Calculated properties

According to r2SCAN, Cu₆Ga₆Sn [No. 71] has an average net Bader charge per Cu atom of -0.16 e, an average net Bader charge per Ga atom of 0.10 e and an average net Bader charge per Sn atom of 0.37 e.

At the r2SCAN level, BaBe₂Si₂O₇ [No. 62] shows a 5p orbital population per Ba atom (occupied states) of 5.9, an occupied Ba 5p band center relative to the valence band maximum of -10.20 eV, a 3p orbital population per Si atom (occupied states) of 0.9, an occupied Si 3p band center relative to the valence band maximum of -4.13 eV, a 2p orbital population per O atom (occupied states) of 5.1 and an occupied O 2p band center relative to the valence band maximum of -2.46 eV.

According to r2SCAN, ThNi₂B₂C [No. 139] has an elastic stiffness C11 of 316 GPa, an elastic stiffness C12 of 158 GPa, an elastic stiffness C13 of 164 GPa, an elastic stiffness C33 of 233 GPa, an elastic stiffness C44 of 64.0 GPa and an elastic stiffness C66 of 126 GPa.

According to r2SCAN, ZrFePd₆ [No. 123] has an avg. Bader vol. (Zr) of 12.3 Å3, an avg. Bader vol. (Fe) of 11.2 Å3 and an avg. Bader vol. (Pd) of 16.4 Å3.

According to r2SCAN, Zr10Ga6N [P-31m] has an interband imaginary permittivity ε″ at 0.5 eV of 51, an interband imaginary permittivity ε″ at 0.75 eV of 40, an interband imaginary permittivity ε″ at 1 eV of 32, an interband imaginary permittivity ε″ at 1.25 eV of 23, an interband imaginary permittivity ε″ at 1.5 eV of 20 and an interband imaginary permittivity ε″ at 2 eV of 19.

According to r2SCAN, CrCo₅Pt₆ [No. 71] has a volume per atom of 13.6 Å3/atom.

According to r2SCAN+rVV10, RbCaPSe4 [P21/m] has an energy above hull (E_hull) of 0.0 meV per atom, a cohesive energy of 3.63 eV per atom and a volumetric mass density of 3.88 g cm⁻³.

According to r2SCAN, HfZrO [No. 14] has an average net Bader charge per Hf atom of 0.67 e, an average net Bader charge per Zr atom of 0.83 e and an average net Bader charge per O atom of -1.50 e.

At the r2SCAN level, SrCaCuF6 [P-31c] shows a Cu–F nearest-neighbor distance of 2.03 Å, a Ca–F nearest-neighbor distance of 2.25 Å and a Sr–F nearest-neighbor distance of 2.44 Å.

At the r2SCAN level, EuYbSn [No. 194] shows a calculated electronic band gap Eg with SOC included of 0.00 eV.

At the r2SCAN level, Co3Ni3Rh2 [Pmmn] shows an E_f of -0.02 eV per atom.

According to r2SCAN, V₄WMo [No. 216] has a lightness (L*) of 84, a color coordinate a* of -2, a yellowness (b*) of 3 and a CIELAB chroma of 4.